Q: What does r2SCAN meta-GGA give for orthorhombic Al₆Fe (space group Cmcm)?
A: The spectral reflectance R(λ) at 450 nm is 64 %, the spectral reflectance R(λ) at 550 nm is 61 %, the spectral reflectance R(λ) at 633 nm is 63 % and the spectral reflectance R(λ) at 650 nm is 63 %.

Q: What does r2SCAN meta-GGA give for tetragonal ordered Mg₀.₂₅Zn₀.₇₅Au (space group P4/mmm)?
A: The spectral reflectance R(λ) at 450 nm is 79 %, the spectral reflectance R(λ) at 550 nm is 70 %, the spectral reflectance R(λ) at 633 nm is 72 % and the spectral reflectance R(λ) at 650 nm is 73 %.